First-principles data

| Crystal | Symmetry | System | Method | Remark | Result |
|---|---|---|---|---|---|
| cadmium zinc sulfide (Cd3Zn2S5) | No. 8 | gallium incorporated on the cadmium sublattice (site 2 of 3), 1 in 9 | HSE06 | - | computed maximum bandgap in the neighbourhood of the Fermi energy 1.980 eV; computed energy of the lowest unoccupied state relative to the highest occupied state 0.000 eV |
| Cu2ZnSiS2Te2 | No. 42 | chlorine incorporated on the sulfur sublattice, 1 in 8 | HSE06 | - | computed maximum bandgap in the neighbourhood of the Fermi energy 0.676 eV; computed energy of the lowest unoccupied state relative to the highest occupied state 0.676 eV; total magnetization of the cell 1 μB; largest atomic spin magnetic moment 0.227 μB |
| CaGe2O5 | P-1 | - | DD-RSH-CAM | - | computed maximum bandgap in the neighbourhood of the Fermi energy 6.495 eV; computed energy of the lowest unoccupied state relative to the highest occupied state 6.495 eV |
| indium gallium aluminum nitride (In2GaAlN4) | No. 111 | neutral aluminum-on-gallium antisite, 32-atom cell | TPSS | - | computed maximum bandgap in the neighbourhood of the Fermi energy 0.782 eV; computed energy of the lowest unoccupied state relative to the highest occupied state 0.782 eV |
| Cs3Li2Br5 | Cm | S substituting for Br (3-fold site), 1 in 15 | r2SCAN | - | computed maximum bandgap in the neighbourhood of the Fermi energy 3.438 eV; computed energy of the lowest unoccupied state relative to the highest occupied state 1.147 eV |
| ScZnCrO4 | Imma | - | PBE0 | - | computed maximum bandgap in the neighbourhood of the Fermi energy 5.219 eV; computed energy of the lowest unoccupied state relative to the highest occupied state 5.219 eV; largest atomic spin magnetic moment 2.601 μB |
| AsP3 | - | 2D form | HSE12s | - | computed maximum bandgap in the neighbourhood of the Fermi energy 2.590 eV; computed energy of the lowest unoccupied state relative to the highest occupied state 2.590 eV |
| Bi2Sb4SeTe8 | - | neutral Te-on-Bi antisite (next to 2 Se and 4 Te) in a sheet, 30-atom cell | HSE06 | - | computed maximum bandgap in the neighbourhood of the Fermi energy 0.421 eV; computed energy of the lowest unoccupied state relative to the highest occupied state 0.000 eV |
| Cd4SSeTe2 | P-4m2 | neutral Te-on-Se antisite, 32-atom cell | DD-r2SCANH | - | computed maximum bandgap in the neighbourhood of the Fermi energy 1.692 eV; computed energy of the lowest unoccupied state relative to the highest occupied state 1.692 eV |
| barium strontium calcium telluride (Ba2SrCaTe4) | No. 10 | antimony incorporated on the tellurium sublattice (next to 3 Ba, 2 Ca and 1 Sr), 1 in 16 | HSE06 | - | computed maximum bandgap in the neighbourhood of the Fermi energy 1.030 eV; computed energy of the lowest unoccupied state relative to the highest occupied state 0.752 eV; total magnetization of the cell 1 μB; largest atomic spin magnetic moment 0.444 μB |
| indium gallium nitride (In3Ga2N5) | No. 44 | neutral gallium-on-indium antisite (site 1 of 2), 30-atom cell | vdW-DF2 | - | computed maximum bandgap in the neighbourhood of the Fermi energy 0.298 eV; computed energy of the lowest unoccupied state relative to the highest occupied state 0.298 eV |
| Hg3Zn5S4Te4 | No. 6 | neutral missing mercury atom (next to 4 S), 32-atom cell | PBEsol | doubtful | computed maximum bandgap in the neighbourhood of the Fermi energy 0.213 eV |